DFT results

When BaIn3Bi (space group I4mm) is calculated with r2SCAN+rVV10, the width of the hyperbolic frequency range is 0.00 eV and the interband ε_2 averaged over 800–2500 nm is 37.
When CaZrO3 (space group I4/mcm) is calculated with r2SCAN shifted to the HSE06 gap, the long-wavelength index of refraction is 1.99, the optical dielectric constant is 3.94, the refractive index n (λ = 589 nm) is 2.02, the birefringence in the long-wavelength limit is 0.029, the birefringence at 589 nm is 0.029 and the V_d is 37. As measured, CaZrO3 (orthorhombic perovskite, Pnma) has a refractive index of 2.06 (at 589 nm, greatest principal value).
We ran r2SCAN + spin-orbit coupling on Mg2In3CrS8 (space group R-3m) and found that its magnetocrystalline anisotropy coefficient is 0.013 MJ/m³ and its magnetic anisotropy energy (MAE) is 0.024 meV per magnetic atom.
When K3CoH6 (space group Pnma) is calculated with r2SCAN shifted to the HSE06 gap, the a-axis refractive index at 589 nm is 1.70, the n (E ∥ b, λ = 589 nm) is 1.69 and the refractive index along the c axis at 589 nm is 1.69.
We ran r²SCAN on Pd5GaTe (space group P4/mmm) and found that its 450 nm reflectance is 59 %, its 550 nm reflectance is 63 %, its 633 nm reflectance is 68 % and its 650 nm reflectance is 68 %.
We ran r2SCAN+U on MoO(PO4) (space group Pnma) and found that its hole effective mass along b is 3.2 m0, its hole eff. mass (c direction) is 11 m0 and its hole effective mass along the a axis is 16 m0.
We ran r²SCAN on Sr2Ni5Cu5 (space group Pmmm) and found that its occupation n_3d per Ni atom is 9.0, its band center ε_3d − E_F of occupied Ni states is -1.32 eV, its occupation n_3d per Cu atom is 9.8 and its band center ε_3d − E_F of occupied Cu states is -2.94 eV.
We ran r²SCAN on Ru2CrGe (space group P4/mmm) and found that its CIELAB lightness is 79, its CIE a* is 2, its b* (CIELAB color) is 3 and its C*_ab is 3.
When C10H7F2N3O (space group P-1) is calculated with r2SCAN+rVV10, the nearest-neighbour C–H distance is 1.08 angstrom, the nearest-neighbour C–O distance is 1.22 angstrom, the nearest-neighbour C–N distance is 1.32 angstrom, the nearest-neighbour C–F distance is 1.34 angstrom and the nearest-neighbour C–C distance is 1.38 angstrom.
When NaLi2InCl6 (space group R3) is calculated with r2SCAN + spin-orbit coupling, the spin splitting of the valence band is 22 meV and the spin splitting Δ_CB is 0.00 meV.
When Ce2C2Cl (space group C2/c) is calculated with r²SCAN, the occupation n_3p per Cl atom is 5.4 and the band center ε_3p − E_F of occupied Cl states is -6.27 eV.
When Ca5Sn3O (space group I4/mcm) is calculated with r²SCAN, the mean Ca Bader volume is 15.8 Å3, the mean Sn Bader volume is 52.2 Å3 and the mean O Bader volume is 17.7 Å3.